Calculations on near-interfacial V_O in an amorphous Al2O3/InGaZnO4 bilayer, both layers amorphous (at a depth of 2.0 Å in amorphous Al2O3 from interface 2, 2-fold coordinated by Al) with hybrid DFT (HSE06) (remark: one site in one model; one charge is only metastable; this method missed its lab check) yield a transition level above valence band of amorphous InGaZnO4 (+1/0) of 2.88 eV, a transition level below conduction band of amorphous InGaZnO4 (+1/0) of -0.25 eV, a transition level above valence band of amorphous Al2O3 (+1/0) of 2.68 eV and a transition level below conduction band of amorphous Al2O3 (+1/0) of 2.76 eV. Calculations on (N_O + F) near the a-SiO2/a-InGaZnO4 interface (model 2) (in the amorphous InGaZnO4, 6.4 Å away from interface 1) with HISS (remark: one site in one model; includes a wider rearrangement of the stack; an unsure charge correction; its depth differs with its charge; the same calculation in HSE06 missed its lab check) yield a transition level above valence band of amorphous InGaZnO4 (+3/-2) of 2.11 eV.